Within DFT-HSE06, Zn$_2$AuEuGe in #107 is found to have a net spin moment of 1.4 μB per atom.